formula	symmetry	functional	average DOS within approximately ±0.2 eV of the Fermi level [states/eV per atom]	Fermi velocity averaged over the Fermi surface [10⁵ m/s]
AuPtLa2	R-3m	WC	0.581	5.031